Calculated properties

β-SbO2 (space group C2/c), (001) surface, 9.1 Å film by MACE-MPA-0 (machine-learned potential) => surface energy 0.81 J/m²
ZrTi2C3 (space group P-3m1), (10-10) surface, 11.0 Å film by r2SCAN meta-GGA (remark: doubtful: it includes the strain energy of another functional's geometry) => surface energy 4.10 J/m²